Calculated properties

* orthorhombic Na2Au4CdS4 [#72]: vdW-DF-cx electron effective mass 0.29 electron masses
* tetragonal ZrOS [P4/nmm], +1.5% biaxial strain in the (001) plane: r2SCAN electron effective mass 0.45 electron masses
* hexagonal diamond elemental silicon [#194], +2.4% uniaxial deformation along [0001]: GFN1-xTB (tight binding) electron effective mass 0.55 electron masses; vs experiment: unstrained Si (phase not stated): electron mass 0.19 m_e (lowest value of the anisotropic mass)
* Ca3Zn2CdS3Se3 [P31m]: PBEsol electron effective mass 0.15 electron masses